First-principles data

Formula  Space group  Theory  Remark  Result
Bi2CuPtO6 (bismuth copper platinum oxide)  P2_1/c  r2SCAN+U  -  Neel temperature 15 K; mean field temperature 32 K; Curie Weiss temperature -6.3 K; magnon bandwidth 23 meV; fastest magnon speed 9.2 km/s
Co-Cu compound Co2Cu  P-3m1  r2SCAN  -  colour CIELAB (L*) 84; colour CIELAB (a*) 1; colour CIELAB (b*) 6; colour CIELAB (C*) 6
K3SmTb2O6 (potassium samarium terbium oxide)  C2/m  HSE06  4f levels left out  calculated least direct gap 5.51 eV
Sr-Mg-Ir compound Sr2MgIr2  C2/c  r2SCAN  -  nearest neighbours (Ir–Ir) 2.53 Å; nearest neighbours (Mg–Ir) 2.70 Å; nearest neighbours (Sr–Ir) 3.14 Å
higher manganese silicide Mn4Si7  -  r2SCAN shifted to the HSE06 gap  -  refractive index at 589 nm (across c) 3.92; refractive index at 589 nm (along c) 5.35
G-phase Nb6Fe16Si7  -  r2SCAN  -  shear modulus 87.5 GPa; Young's modulus 226 GPa; Poisson ratio 0.29; density 7.43 g/cm³; hydrostatic bulk modulus 181 GPa; universal anisotropy index 0.05
ZrRh4Zn2Si (zirconium rhodium zinc silicide)  P4/mmm  r2SCAN  -  plasma frequency 3.35 eV; rms Fermi velocity 5.62 ×10⁵ m/s; resistivity times mean free path 26.6 ×10⁻¹⁶ Ω m²; lowest plasma frequency 2.97 eV; highest plasma frequency 4.02 eV; resistivity times mean free path along best axis 16.5 ×10⁻¹⁶ Ω m²
Sr2RhCu3Ge4 (strontium rhodium copper germanide)  P-4m2  r2SCAN  -  resistivity times mean free path along worst axis 63.6 ×10⁻¹⁶ Ω m²